{"compound": "rhombohedral MoSeTe", "space_group": "R3m", "method": "r2SCAN+rVV10", "hole effective mass (harmonic mean over directions) [m_0]": 1.083}
{"compound": "orthorhombic Cu₃TaS₂Te₂", "space_group": "Cmm2", "method": "PBEsol", "calculated band gap [eV]": 1.15}
{"compound": "monoclinic Nb₈Ni₃Ru", "space_group": "C2/m", "system": "-3% equibiaxial strain in (001), other strain components zero", "method": "optB88-vdW", "mean density of states in a window of roughly ±0.4 eV centred on EF [states/eV per atom]": 0.938}
{"compound": "tetragonal Ni₂VSi₃", "space_group": "P4̄m2", "method": "r2SCAN+rVV10", "volume [Å³/atom]": 13.1}